[r2SCAN] Ti2Ni5Cu [I4/mmm, No. 139]: resistivity times mean free path along worst axis = 13.4 ×10⁻¹⁶ Ω m²
[r2SCAN] V6Cr2Al [C2/m, No. 12]: nearest neighbours (V–V) = 2.49 Å, nearest neighbours (V–Cr) = 2.51 Å, nearest neighbours (V–Al) = 2.63 Å
[r2SCAN] TaVW [Imma, No. 74]: states at the Fermi level = 0.44 per eV per atom
[r2SCAN] Li3RhH6 [Pnma, No. 62]: gap slope with pressure = -42.5 meV/GPa, computed gap slope with log volume = 1.65 eV, computed least direct gap slope with log volume = 0.55 eV, hydrostatic bulk modulus = 38.7 GPa
[r2SCAN] Y6CoIr [Pmc21, No. 26]: resistivity times mean free path along worst axis = 44.7 ×10⁻¹⁶ Ω m²
[HSE06] NaAlUO5 [C2/c]: computed band gap = 3.90 eV
[r2SCAN+rVV10] BaAsSe2 [C2, No. 5]: elastic constant (C44) = 6.0 GPa, elastic constant (C55) = 14.9 GPa, elastic constant (C66) = 2.3 GPa, elastic constant (C15) = -4.6 GPa, elastic constant (C25) = -1.6 GPa, elastic constant (C35) = 3.2 GPa
[r2SCAN] Pt6CuGa [P4/mmm, No. 123]: electrons per atom (filled shells, Pt 5d) = 9.0, band centre from the Fermi level (filled shells, Pt 5d) = -3.47 eV, electrons per atom (filled shells, Cu 3d) = 9.7, band centre from the Fermi level (filled shells, Cu 3d) = -2.31 eV, electrons per atom (filled shells, Ga 4s) = 1.2, band centre from the Fermi level (filled shells, Ga 4s) = -7.48 eV